DFT results

Compound  Case  Method  Remark  log10 k_des (k_des in s⁻¹) for desorption of the intact molecule at 150 °C  log10 k_des (k_des in s⁻¹) for desorption of the intact molecule at 250 °C
α-cristobalite SiO2(101) with 4.9 Cl per nm²  (cyclopentadienyl)tris(dimethylamido)hafnium adsorbed, 1.63 nm² cell  transition-state theory on HSE06-D3(BJ)//r2SCAN+rVV10  not checked against measurements  11.1  12.5